Simulation summary

1. CoFe<sub>7</sub> (Im-3m): PBEsol DOS near E<sub>F</sub> (about ±0.4 eV) 0.834 states/eV per atom, spin polarization P close to the Fermi level 18.96 %, largest single-site spin moment (m<sub>max</sub>) 2.345 Bohr magnetons
2. AlGa<sub>4</sub>InN<sub>6</sub>(010) slab (Cm), slab thickness = 9.8 Å: LDA theoretical minimum direct band gap 1.819 eV
3. ordered YSc<sub>0.5</sub>Al<sub>0.5</sub>N<sub>2</sub> (R3m), neutral N vacancy (next to 6 Y), pure-element reservoirs, 32-atom supercell: SevenNet-0 (machine-learned potential) formation energy 4.17 eV
4. ordered Mg<sub>0.4</sub>Zn<sub>0.6</sub>O (R-3m), Cu dopant on a Zn site (site 2 of 2), on 1 of 12 sublattice sites: PBE a-axis lattice constant 3.048 Å, length of lattice vector c 37.27 Å, average distance from the dopant site to its 6 nearest neighbors 2.168 Å, relative change in volume per atom -0.018 %
5. BiSb (P21/m), (010) surface, 11.2 Å film: rVV10 valence band maximum below the vacuum level 4.62 eV
6. ordered MoS<sub>0.25</sub>Se<sub>1.75</sub> (Cm): r²SCAN+rVV10 directional harmonic mean hole mass ⟨1/m<sub>h</sub>*⟩⁻¹ 0.875 m₀
7. PtS<sub>2</sub>Se<sub>2</sub>Ti (P-3m1), Fe dopant on a Pt site, on 1 of 4 sublattice sites: vdW-DF-C09 DOS near E<sub>F</sub> (about ±0.4 eV) 0.337 states/eV per atom, spin polarization P close to the Fermi level -28.79 %, total magnetic moment per cell 1.38 Bohr magnetons, largest single-site spin moment (m<sub>max</sub>) 1.343 Bohr magnetons
8. Sn3PbSe4 (Pm-3m): PBE ΔH<sub>mix</sub> relative to PbSe (Fm-3m) and SnSe (Fm-3m) 5.271 meV/atom